[HSE06] ordinary bond between two C atoms close to where SiO2 meets the polar faces of 4H-SiC (interface model 4), 1.1 Å into the 4H-SiC from interface 1, the Si face, (0001), of 4H-SiC against SiO2, at a site bonded to 1 C + 3 Si (remark: one site in one model; a metastable level; the defect moves or rebonds away from this site; this method missed its lab check): Fermi level above the 4H-SiC VBM at which charge states +2 and +1 have equal formation energy = 1.08 eV, ε(+2/+1) relative to the conduction band minimum of 4H-SiC, measured downward = 2.06 eV, ε(+2/+1) − E_VBM, a-SiO2 = 3.60 eV, trap depth below the conduction band of amorphous SiO2, +2/+1 transition = 3.88 eV